DFT results

crystal  space group  theory  remark  result
monoclinic Al₅Ag₂Li₃S₁₀  Pc, monoclinic  hybrid DFT (HSE06)  -  HSE06-calculated position of the strongest infrared absorption line 447 cm⁻¹; band strength A of the most intense infrared absorption with the HSE06 hybrid functional 1029 km/mol per formula unit; total IR intensity per unit volume (HSE06) 20.60 km/mol per Å³; strongest IR line intensity normalized to the sum of all IR intensities, calculated with HSE06 12 %; maximum phonon frequency ω_max at Γ (HSE06, no NAC) 503 cm⁻¹
tetragonal CaSiN₂  I4̄2d, tetragonal  hybrid DFT (HSE06)  with a line 99% as strong at 911 cm⁻¹  HSE06-calculated position of the strongest infrared absorption line 701 cm⁻¹
orthorhombic LaCs₂F₅  Pnma, orthorhombic  hybrid DFT (HSE06)  with a line 93% as strong at 283 cm⁻¹  HSE06-calculated position of the strongest infrared absorption line 298 cm⁻¹